| formula | symmetry | theory | net magnetization [μB per atom] |
|---|---|---|---|
| Zn8GeSi7Sb16 | I-4 | HSEsol | 0.00 |
| tetragonal GaNb₃ | P4₂/n | r2SCAN+rVV10 | 0.00 |